1. a-InGaZnO4 model prepared by cooling at 3 K/ps, O atom (bonded to 2 Ga and 1 Zn; 3.40 Å from the defect) at interstitial H (charge +1; as a hydroxyl; nearest metals Zn at 2.6 Å, Ga at 2.6 Å, Zn at 2.7 Å, In at 2.8 Å and In at 3.2 Å): HSE06 on r2SCAN geometries (remark: such values missed their lab check; a learned potential made the glass; includes a lasting rearrangement of the glass) ¹⁷O quadrupolar coupling constant C_Q 5.26 MHz